DFT results

formula; system; method; remark; result
a-SiO2 (4.1 OH/nm²); "reaction [C5H8O2]H* + RuO4 → [C5H8O2]ORuO2(OH)* at a full inhibitor layer of pivalic acid (bound by tBuCOOH + OH* → C5H9O2* + H2O; 2.8 per nm²), less one molecule per cell,, A = 1.45 nm², P = 10 Pa"; transition-state theory on r²SCAN+rVV10; "not checked against measurements; one patch of a glass that a learned potential made; the slab has a lower form; with estimated vibrations"; "log10(r_net / s⁻¹) per site at 150 °C, competing reactions neglected -8.6; log10(r_net / s⁻¹) per site at 250 °C, competing reactions neglected -6.8; log10(r_net / s⁻¹) per site at 350 °C, competing reactions neglected -5.6"
rock salt Al0.83Sc0.17N with Gd on 8.33% of the cation sites; stress-free, one quasi-random Al36Sc8Gd4N48 cell; r²SCAN; the same calculation in r2SCAN+rVV10 missed its lab check; total energy difference with respect to the wurtzite phase 309.7 meV per formula unit